When the Ca-Y-Mg-Ag compound CaYMgAg (P4mm) is calculated with DFT (r2SCAN), the field gradient Vzz (Ca) is -0.49 ×10²¹ V/m², the field gradient's asymmetry (Ca) is 0.00, the quadrupole coupling size (Ca) is 0.488 MHz, the highest NQR line (Ca) is 0.105 MHz, the field gradient Vzz (Y) is 2.13 ×10²¹ V/m² and the field gradient's asymmetry (Y) is 0.00.
We ran DFT (r2SCAN) on the Y-Ti-Pt-Al compound Y₂TiPt₃Al₄ (P4̄m2) and found that its field gradient Vzz (Y) is 4.71 ×10²¹ V/m², its field gradient's asymmetry (Y) is 0.85, its field gradient Vzz (Ti) is 0.67 ×10²¹ V/m², its field gradient's asymmetry (Ti) is 0.00, its quadrupole coupling size (Ti) is 4.01 MHz and its highest NQR line (Ti) is 0.859 MHz.
We ran r2SCAN+rVV10 on I-copper(I) tetrathiomolybdate and found that its field gradient Vzz (Cu) is -1.56 ×10²¹ V/m², its field gradient's asymmetry (Cu) is 0.95, its quadrupole coupling size (Cu) is 8.32 MHz, its highest NQR line (Cu) is 4.75 MHz, its field gradient Vzz (Mo) is 3.30 ×10²¹ V/m² and its field gradient's asymmetry (Mo) is 0.00.
We ran r2SCAN+rVV10 on RaCaMgP₂ (radium calcium magnesium phosphide) (Cmc2₁) and found that its field gradient Vzz (Ra) is -17.6 ×10²¹ V/m², its field gradient's asymmetry (Ra) is 0.41, its field gradient Vzz (Ca) is 1.93 ×10²¹ V/m², its field gradient's asymmetry (Ca) is 0.36, its quadrupole coupling size (Ca) is 1.90 MHz and its highest NQR line (Ca) is 0.402 MHz.
When Sr2Zn5Al (Cmcm) is calculated with DFT (r2SCAN), the field gradient Vzz (Al) is 1.75 ×10²¹ V/m², the field gradient's asymmetry (Al) is 0.18, the quadrupole coupling size (Al) is 6.21 MHz and the highest NQR line (Al) is 1.85 MHz.
When AgGaAl (C2/m) is calculated with DFT (r2SCAN), the field gradient Vzz (Al) is -1.31 ×10²¹ V/m², the field gradient's asymmetry (Al) is 0.04, the quadrupole coupling size (Al) is 4.66 MHz and the highest NQR line (Al) is 1.40 MHz.
When C₂₀H₁₄Te₂ (C2/c) is calculated with r2SCAN+rVV10, the field gradient Vzz (Te) is -90.5 ×10²¹ V/m² and the field gradient's asymmetry (Te) is 0.38.
We ran DFT (r2SCAN) on Y2Ni3Ga6 (P-62m) and found that its field gradient Vzz (Y) is -1.94 ×10²¹ V/m², its field gradient's asymmetry (Y) is 0.00, its field gradient Vzz (Ni) is 0.93 ×10²¹ V/m², its field gradient's asymmetry (Ni) is 0.70, its quadrupole coupling size (Ni) is 3.63 MHz and its highest NQR line (Ni) is 1.96 MHz.
We ran r2SCAN+rVV10 on Cs₃La₂AcS₆ (cesium lanthanum actinium sulfide) (C2/m) and found that its field gradient Vzz (La) is 6.03 ×10²¹ V/m², its field gradient's asymmetry (La) is 0.01, its quadrupole coupling size (La) is 30.1 MHz, its highest NQR line (La) is 6.44 MHz, its field gradient Vzz (Ac) is 18.1 ×10²¹ V/m² and its field gradient's asymmetry (Ac) is 0.02.
When CsVMo₂O₈ (cesium vanadium molybdenum oxide) (P3̄m1) is calculated with r2SCAN+U, the field gradient Vzz (Cs) is -3.19 ×10²¹ V/m², the field gradient's asymmetry (Cs) is 0.01, the quadrupole coupling size (Cs) is 0.265 MHz, the highest NQR line (Cs) is 0.057 MHz, the field gradient Vzz (V) is 7.85 ×10²¹ V/m² and the field gradient's asymmetry (V) is 0.08.
We ran r2SCAN+rVV10 on TlGaCl5 (P-1) and found that its field gradient Vzz (Ga) is -3.71 ×10²¹ V/m², its field gradient's asymmetry (Ga) is 0.84, its quadrupole coupling size (Ga) is 15.3 MHz and its highest NQR line (Ga) is 8.51 MHz.
We ran DFT (r2SCAN) on the Hf-Sn compound Hf₂Sn (Cmmm) and found that its field gradient Vzz (Sn) is 5.73 ×10²¹ V/m² and its field gradient's asymmetry (Sn) is 0.90.
When the Rh-Pd-Sn compound RhPd₅Sn₂ (Pbam) is calculated with DFT (r2SCAN), the field gradient Vzz (Rh) is -4.85 ×10²¹ V/m², the field gradient's asymmetry (Rh) is 0.50, the field gradient Vzz (Sn) is 1.84 ×10²¹ V/m² and the field gradient's asymmetry (Sn) is 0.11.
When Sr2LaRh4Sb3 (P-4m2) is calculated with DFT (r2SCAN), the field gradient Vzz (Sr) is 2.63 ×10²¹ V/m², the field gradient's asymmetry (Sr) is 0.52, the quadrupole coupling size (Sr) is 19.4 MHz, the highest NQR line (Sr) is 3.16 MHz, the field gradient Vzz (La) is 24.4 ×10²¹ V/m² and the field gradient's asymmetry (La) is 0.00.
We ran DFT (r2SCAN) on Sr₂MgAu₄Ge₃ (strontium magnesium gold germanide) (P4̄m2) and found that its field gradient Vzz (Sr) is 1.96 ×10²¹ V/m², its field gradient's asymmetry (Sr) is 0.41, its quadrupole coupling size (Sr) is 14.4 MHz, its highest NQR line (Sr) is 2.38 MHz, its field gradient Vzz (Mg) is 0.20 ×10²¹ V/m² and its field gradient's asymmetry (Mg) is 0.00.
When Y₂AgAuSe₄ (yttrium silver gold selenide) (P6̄m2) is calculated with r2SCAN+rVV10, the field gradient Vzz (Ag) is -20.7 ×10²¹ V/m², the field gradient's asymmetry (Ag) is 0.00, the field gradient Vzz (Y) is 0.95 ×10²¹ V/m² and the field gradient's asymmetry (Y) is 0.00.